DFT results

Within r2SCAN+rVV10, ZnSe(100) on a SrMg$_2$Bi$_2$(0001) substrate is found to have a work of separation of 0.825 J/m², a shortest distance across of 2.61 Å and an interface dipole of 0.678 eV.
SrTa$_2$O$_6$(100) on a rhombohedral LaAlO$_3$(10-14) substrate was studied in r2SCAN+rVV10, where its work of separation equals 3.14 J/m², its shortest distance across equals 1.93 Å and its interface dipole equals -0.705 eV.